Calculated properties

Formula, Symmetry, Case, Theory, Remark, Result
TiNbC(11-20) slab, R3m, 4.6 Å film, PBEsol, -, surface energy per unit area 3.21 J m-2
ScSb3S6, P21/m, "Cl incorporated on the S sublattice (site 4 of 6), 1 in 24", rev-vdW-DF2, -, calculated largest spacing between adjacent energy levels near the Fermi level 0.620 eV; calculated electronic gap between occupied and empty levels 0.000 eV
MgPd7As2Te2, I4/mmm, "neutral antisite Te on the Pd sublattice (6-fold site), 24-atom cell, from the pure elements", PBEsol, -, formation energy E_f 1.88 eV
KAgCdS2, P2/c, "neutral S self-interstitial, 30-atom cell, from the pure elements", PET-OMat-S (machine-learned potential), -, formation energy E_f 0.62 eV
Sn3PtS4Se4, Pm, -, HSE06+D3(BJ), -, calculated largest spacing between adjacent energy levels near the Fermi level 1.350 eV; calculated electronic gap between occupied and empty levels 1.350 eV
Hf3SiC, Cmcm, "(110) surface, 6.5 Å film", r²SCAN, -, nearest-neighbor distance averaged over all atoms 2.270 Å; film thickness (nucleus to nucleus) 5.368 Å; shortest nearest-neighbor distance 2.073 Å
PdAgF4(001) slab, P21/c, 11.2 Å film, HSE06, -, E_vac − E_VBM 7.80 eV
CoTeI, Pmmn, "atomically thin sheet, 3 layers", LDA, -, cleavage energy 0.22 J m-2
RbNaMg2Bi2, P4mm, -, PBEsol, -, calculated electronic gap between occupied and empty levels 0.171 eV
defect chalcopyrite HgGa2S4, -, "neutral H interstitial, 35-atom cell", r²SCAN, -, maximum host-atom displacement 0.427 Å
Ti2TaRu6Al3, P-3m1, "neutral Al vacancy (site 1 of 2), 36-atom cell, from the pure elements", r²SCAN, -, formation energy E_f 5.44 eV
IrAl3, P63/mmc, "In incorporated on the Al sublattice (3-fold site), 4.17% In", MS-PBEl, -, DOS within ~0.4 eV of E_F 0.227 states/eV per atom
Mg4RhNi(110) slab, P4/mmm, 4.4 Å film, HSEsol, -, work function Φ 3.73 eV
Sc6RuP2(10-10) slab, P-62m, 18.5 Å film, HSEsol+SOC, -, work function Φ 2.76 eV
CsKNa10As4, C2/m, -, HSE06, -, calculated band-gap energy 0.34 eV
Ba2SrGa, P4/mmm, "Rb substituting for Ba, 1 in 16", vdW-DF, doubtful: it includes the strain energy of another functional's geometry, substitution energy E_sub 0.65 eV
Rb2CrCl4, I4/mmm, -, PBEsol+U, -, magnetic moment 0.57 μB per atom
MgPd2Ga, P4/mmm, "Zn incorporated on the Ga sublattice, 1 in 8", PBEsol, doubtful: it relaxed to a cell whose proportions differ from the given one's by over 8%, substitution energy E_sub 0.18 eV
TlF3(010) slab, Pnma, 3.5 Å film, HSE06, -, surface energy per unit area 0.16 J m-2
Sr2IrNiO6(100) slab, I4/m, 10.9 Å film, HSE06, -, electron affinity χ 4.43 eV
CaPtP, Pmc21, "neutral B interstitial, 24-atom cell, from the pure elements", r²SCAN, -, formation energy E_f 2.46 eV
CaZnSbH, R3m, "Sn incorporated on the Sb sublattice, 1 in 8", optB88-vdW, doubtful: it includes the strain energy of another functional's geometry, substitution energy E_sub 0.93 eV
Cd4HgS4Te(010) slab, Cm, 6.3 Å film, PBEsol, -, electron affinity χ 4.11 eV
MgSc3Pd12, P4/mmm, "neutral Pd vacancy (site 2 of 5), 32-atom cell", SOGGA, -, DOS within ~0.4 eV of E_F 0.758 states/eV per atom